Calculated properties

Compound & Symmetry & System & Method & Density of states within about 0.4 eV of the Fermi level [states/eV per atom] & Spin polarisation near the Fermi level [%] & Largest spin moment on one atom [μB] & Energy relative to the unstrained cell [meV/atom] & Uniaxial stress, positive in tension [GPa] \\
\hline
TiAlO3 & #62 & +3% uniaxial strain along [010], other dimensions held & r²SCAN & 0.253 & 99.92 & 0.927 & 6.733 & 7.941 \\